Simulation summary

According to r²SCAN with HSE06 band edges, Yb3Ge5 on AlSb(001) (remark: this method failed a lab check: a barrier's change between two contacts on one III–V crystal; this method failed a lab check: a barrier's change between two nitrides or other such compounds on Si or Ge) has a Schottky barrier to the conduction band of 0.837 eV and a Schottky barrier to the valence band of 0.734 eV. According to r²SCAN+rVV10 with HSE06 band edges, Al(111) on AlF3(10−10) (rhombohedral trifluoride structure) has a Schottky barrier to the conduction band of 1.82 eV. According to r²SCAN+rVV10, the PdSb$_{2}$(100)/TiC(100) interface has a work of separation W$_{sep}$ of 0.990 J/m^2, a shortest nearest-neighbour distance across the interface of 2.25 angstrom and a junction contact potential of 0.0807 eV. At the r²SCAN+rVV10 level, the In(001)/Mn$_{2}$Au(103) interface, coincidence cell 3 shows a work of separation W$_{sep}$ of 2.11 J/m^2, a shortest nearest-neighbour distance across the interface of 2.82 angstrom and a junction contact potential of -0.429 eV. According to r²SCAN+rVV10, Fm-3m PbS(110) on Pbam Bi2Al4O9(100) has a work of separation W$_{sep}$ of 0.796 J/m^2, a shortest nearest-neighbour distance across the interface of 2.16 angstrom and an interface dipole Δ of 1.35 eV. At the r²SCAN+rVV10 level, the LaCuO$_{3}$(10$\bar{1}$4)/SrTiO$_{3}$(110) interface shows a shortest nearest-neighbour distance across the interface of 1.92 angstrom and an interface dipole Δ of 0.0685 eV. According to r²SCAN+rVV10, the A15 W(100)/Ta$_{2}$Si(101) interface has a work of separation W$_{sep}$ of 5.44 J/m^2, a shortest nearest-neighbour distance across the interface of 2.45 angstrom and a junction contact potential of 1.14 eV. According to r²SCAN+rVV10, Ir(111) on Ta$_{2}$O$_{5}$(100) has a metal–substrate distance of 2.05 angstrom.